Calculated properties

According to hybrid DFT (HSE06), Ag on Al's site in rhombohedral LaAlO3 (R-3c) has a nearest-neighbour Ag–O distance, charge state -1 of 2.08 Å, an Ag displacement from the ideal lattice site, charge state -1 of 0.00 Å, a nearest-neighbour Ag–O distance, charge state -2 of 2.09 Å and an Ag displacement from the ideal lattice site, charge state -2 of 0.43 Å. According to DFT (r2SCAN), the point defect Ag_i in rhombohedral yttrium oxyfluoride (R-3m, No. 166) has a nearest-neighbour Ag–O distance, charge state -1 of 2.47 Å.